We ran DD-RSH-CAM on the point defect F_i in Al3N4Y in No. 8 (alloy with an ordered atomic arrangement) (remark: the guest may have taken a host atom's site; this charge state isn't settled) and found that its dNN(F–Al) at q = +3 is 1.88 angstrom.